Task: estimate the DD-RSH-CAM result for Ge on Zn's site in ZnTe (F-43m) (remark: spin-orbit coupling matters here, and is left out).
Answer: transition level above valence band (+2/+1) 0.75 eV, transition level below conduction band (+2/+1) 2.05 eV, transition level above valence band (+1/0) 1.08 eV and transition level below conduction band (+1/0) 1.73 eV

Q: What does B2GP-PLYP-D3(BJ)//ωB97X-D3(BJ) give for the gas-phase dissociation Os(OH)4 → Os(OH)3 + OH (remark: not checked against measurements; a ground state's spin is unsure)?
A: The bond dissociation energy at 0 K is 3.13 eV.

Task: estimate the ωB97M-V/SMD//B3LYP-D4 result for Si-O bond breaking by HF (aqueous, SiO_xN_y cluster model SiF$_{3}$-OSi(NH$_{2}$)$_{3}$) (explicit solvation by 3 further H2O, 1 mol dm⁻³ etchant, by an associative mechanism) (remark: this method missed its lab check).
Answer: Gibbs energy of the reactant complex relative to the separated reactants (25 °C) 10.2 kJ/mol, Gibbs energy of the first intermediate relative to the separated reactants (adduct, 25 °C) -10.3 kJ/mol, Gibbs energy of the second transition state relative to the separated reactants (2 H transfers, 25 °C) -1.5 kJ/mol, Gibbs energy of the second intermediate relative to the separated reactants (adduct, 25 °C) -23.9 kJ/mol, Gibbs energy of the third transition state relative to the separated reactants (Si-F forms and H transfer, 25 °C) 8.1 kJ/mol and Gibbs energy of the third intermediate relative to the separated reactants (adduct, 25 °C) -23.7 kJ/mol

Task: estimate the r²SCAN+rVV10 result for W_4 cluster on monolayer WS$_{2}$ (no chemical reaction with the support) (remark: this method missed its lab check; rests on an intact structure that is metastable against reacting with the surface).
Answer: energy of the heaped or upright form less the flat-lying form -1.13 eV